compound  case  method  remark  result
baddeleyite-type hafnium oxide  substitutional Zr impurity at the Hf site complexed with a substitutional Sn impurity at the Hf site, charge -1, spin 1/2, about C1 symmetry, nucleus: O with 3 Hf at 2.11 to 2.20 Å and 1 Sn at 2.36 Å, 2.36 Å from the atom with the most spin  r²SCAN on HSE06 geometries  this charge is never the stable one; in a test radical the isotropic part was over 25% off the all-electron value  isotropic ¹⁷O hyperfine coupling a -50.7 MHz; axial ¹⁷O hyperfine coupling b (A∥ = a + 2b) -7.02 MHz
bare CoSi2(111), ending in a Si-Co-Si trilayer  ordered monolayer of the amine C4H11N (R-NH2 → RNH2*, R = butyl), 3.28 molecules per nm², 2 per cell  BEEF-vdW on rev-vdW-DF2 geometries  not checked against measurements  work function of the uncoated surface 5.37 eV